Calculated properties

* Rh2AlFeO6 [P-6m2, No. 187]: r2SCAN+U theoretical minimum direct band gap 0.83 eV
* double perovskite YSr2SbO6: HSE06 hybrid DFT theoretical minimum direct band gap 5.85 eV, theoretical band-gap energy (incl. SOC) 5.78 eV
* Al3BiTe6 [P1, No. 1]: r2SCAN+rVV10 theoretical minimum direct band gap 0.59 eV
* ZrLa2O5 [P2_1/c, No. 14]: r2SCAN meta-GGA theoretical minimum direct band gap 4.25 eV
* SnCuO3 [Ibca, No. 73]: r2SCANh theoretical minimum direct band gap 2.57 eV, D_calc 6.67 g cm⁻³, energy above the convex hull of competing phases 66 meV/atom
* CrXeF6 [P2_1/c, No. 14]: HSE06 hybrid DFT theoretical minimum direct band gap 3.47 eV
* NaTlRhMo2O15P3 [P2_1/m, No. 11]: r2SCANh theoretical minimum direct band gap 0.95 eV, D_calc 4.74 g cm⁻³, energy above the convex hull of competing phases 47 meV/atom
* Nb3CaO6 [Immm, No. 71]: HSE06 hybrid DFT theoretical minimum direct band gap 0.49 eV
* Mo5O12 [Ia-3d, No. 230]: r2SCAN+U theoretical minimum direct band gap 2.50 eV
* MgBaO2 [P3_121, No. 152]: HSE06 hybrid DFT theoretical minimum direct band gap 4.87 eV
* AlBO3 [C2/c]: HSE06 hybrid DFT theoretical minimum direct band gap 8.83 eV
* Pr6CoBr10 [P-1]: HSE06 hybrid DFT (remark: 4f levels left out) theoretical minimum direct band gap 0.82 eV
* K3MnGa2O10H4 [P1, No. 1]: HSE06 hybrid DFT theoretical minimum direct band gap 1.97 eV, theoretical band-gap energy (incl. SOC) 1.97 eV
* IrSbP [Pbca, No. 61]: HSE06 hybrid DFT theoretical minimum direct band gap 1.34 eV, theoretical band-gap energy (incl. SOC) 1.29 eV
* wurtzite MgTe [P63mc]: HSE06 hybrid DFT theoretical minimum direct band gap 3.38 eV; vs experiment: band gap 3.49 eV (β, wurtzite, direct)
* ZnTiN2 [P3m1]: HSE06 hybrid DFT theoretical minimum direct band gap 2.49 eV